compound; symmetry; system; functional; result
Sr2InBi5; I4/mmm; started as I4/mmm; rMS-RPBEl; density of states N(E) averaged over approximately EF ± 0.2 eV 0.555 states/eV per atom
Au7Ni2; P-31m; -; r²SCAN; atomic volume 16 Å³/atom